V₃Mo(0 1 0) slab (space group Cmcm, #63), 12.6 Å film / DFT (r2SCAN) / surface energy per unit area 2.8 J/m^2